Computed values

- triclinic HfZrO₄(101)/fcc Pt(100): r2SCAN+rVV10 (remark: this method missed its lab check) film's static dielectric constant along the surface normal 17.3